Computed values

| formula | space group | case | method | remark | result |
|---|---|---|---|---|---|
| monoclinic HfMnAu4 | C2/m | under +4.5% shear between [010] and [100] | HISS | - | net spin moment 0.78 μB per atom |
| trigonal ordered ZnS0.25Se0.75 | P3m1 | at 6 gigapascals | r2SCAN | without LO-TO splitting | maximum zone-center phonon frequency (no LO-TO splitting) 348 cm-1 |
| trigonal Co2Fe7 | P-31m | - | HSEsol | doubtful: the cells may be in different spin or electronic states, so their differences needn't come from the stated change | atomic volume 9.5 A^3/atom |
| hexagonal HfSiC2 | P63mc | - | PBEsol | - | elastic tensor component C13 127.7 GPa; elastic tensor component C33 267.7 GPa; elastic tensor component C44 29.91 GPa; Poisson's ratio from the Hill-averaged bulk and shear moduli 0.354; vL (polycrystal) 5.809 km s⁻¹; polycrystalline shear wave velocity 2.764 km s⁻¹ |